First-principles data

We ran PBE+D3(BJ) on a neutral Se vacancy (site 4 of 4) in InGa3Se4 (P3m1) (32-atom cell) and found that its average outward breathing displacement of the defect's nearest neighbours is -0.177 Å and its maximum host-atom displacement Δr_max is 0.179 Å.
When neutral antisite As on the In sublattice (site 2 of 2) in ordered In₀.₅Ga₀.₅As (R3m, no. 160) (32-atom supercell) is calculated with PW91, the M_tot per cell is 0.001 Bohr magnetons and the maximum atom-resolved spin moment is 0.000 Bohr magnetons.
We ran PBE+D3(BJ) on an atomically thin sheet of 1T-PtSSe (N = 2 layers) and found that its energy of cleavage is 0.72 J/m².
We ran RPBE on Li₄Na₂HgPb (P4/mmm, no. 123) and found that its N(E) within ~0.4 eV of EF is 0.385 states/eV per atom.